DFT results

r²SCAN on r²SCAN+rVV10 geometries gives the adsorbed product of the step O-H* + TiCl4 → O-TiCl3* + HCl on (2×1)-reconstructed Ge(100) surface with one Ge–OH and one Ge–H per dimer, all Ge–OH on the same side of the row (coverage 0.78 per nm²) (remark: the product may have lower forms) a shift of the vacuum level by the adsorbate (relative to the adsorbate-free surface) of 0.53 eV.
r²SCAN+rVV10 gives a cell of 16 CaO formula units in the NaCl structure with 2 Be substituting for Ca (one quasi-random cell, stress-free, space group P-1, pseudocubic axes a ≤ b ≤ c) (remark: this method missed its lab check) a soft-mode frequency along a of 290 cm-1, a soft-mode frequency along b of 266 cm-1, a soft-mode frequency along c of 288 cm-1, a soft-mode share of the ionic permittivity along a of 0.14, a soft-mode share of the ionic permittivity along b of 0.16 and a soft-mode share of the ionic permittivity along c of 0.19.